Simulation summary

r2SCAN+D4 gives orthorhombic bismuth tribromide (No. 71) a total magnetic moment per atom of 0.0 μB/atom. DFT (r2SCAN) gives orthorhombic cadmium monoantimonide (No. 71) a total magnetic moment per atom of 0.0 μB/atom. DFT-PBEsol gives monoclinic selenium(IV) oxide (No. 9) a total magnetic moment per atom of 0.0 μB/atom. hybrid DFT (HSE06) predicts that NaMgAs (P4/nmm) has a total magnetic moment per atom of 0.0 μB/atom. r2SCAN+rVV10 predicts that tetragonal BaCdSb2 (No. 129) has a total magnetic moment per atom of 0.0 μB/atom. DFT-PBEsol predicts that orthorhombic LiCaAl (No. 62) has a total magnetic moment per atom of 0.0 μB/atom. r2SCAN+rVV10 predicts that tetragonal KZn2Bi2 (No. 139) has a total magnetic moment per atom of 0.0 μB/atom. hybrid DFT (HSE06) gives cubic Ba2HgMoO6 (No. 225) a total magnetic moment per atom of 0.0 μB/atom. DFT (r2SCAN) predicts that rhombohedral K3PtH6 (No. 166) has a total magnetic moment per atom of 0.1 μB/atom. DFT (r2SCAN) gives trigonal Tl2SrTe2 (No. 164) a total magnetic moment per atom of 0.0 μB/atom. DFT (r2SCAN) predicts that orthorhombic RuAsO4 (No. 65) has a total magnetic moment per atom of 0.0 μB/atom. DFT (r2SCAN) gives tetragonal YCoNiP2 (No. 119) a total magnetic moment per atom of 0.0 μB/atom. r2SCAN+rVV10 gives pyrite-type magnesium ditelluride a total magnetic moment per atom of 0.0 μB/atom. DFT-PBEsol gives tetragonal Zr5MoSb2 (No. 140) a total magnetic moment per atom of 0.0 μB/atom. DFT-PBE predicts that cubic SrCdPb6 (No. 225) has a total magnetic moment per atom of 0.0 μB/atom. DFT (r2SCAN) predicts that olivine-type Mg2GeS4 has a total magnetic moment per atom of 0.0 μB/atom. r2SCAN+rVV10 gives tetragonal tin(II) sulfide (No. 141) a total magnetic moment per atom of 0.0 μB/atom. r2SCAN+rVV10 gives rhombohedral Nb6MoPd (No. 166) a total magnetic moment per atom of 0.0 μB/atom. DFT (r2SCAN) gives Ru3SnB (Pm-3m) a total magnetic moment per atom of 0.0 μB/atom. DFT (r2SCAN) gives hexagonal ScMo2GaB4 (No. 187) a total magnetic moment per atom of 0.0 μB/atom. r2SCAN+rVV10 predicts that tetragonal CsAgCl3 (No. 139) has a total magnetic moment per atom of 0.0 μB/atom. DFT (LDA) gives LuCo (Pm-3m) a total magnetic moment per atom of 0.0 μB/atom. DFT (r2SCAN) gives SrPdH2 (P4/mmm) a total magnetic moment per atom of 0.0 μB/atom. r2SCAN+rVV10 gives shandite-type Ni3Pb2Se2 (remark: the magnetic order is undecided) a total magnetic moment per atom of 0.0 μB/atom.